Simulation summary

[DFT-r2SCAN] germanium, (C_Ge + N_Ge) complex, C_3v configuration in the -1 charge state, lattice constants fixed at measured values (remark: the cell may be too small): C–Ge separation averaged over 3 neighbours of the defect's carbon atom (64-site supercell, single-k-point sampling) = 1.944 angstrom, N–Ge separation averaged over 3 neighbours of the defect's nitrogen atom (64-site supercell, single-k-point sampling) = 1.941 angstrom, net spin magnetic moment = 0 μ_B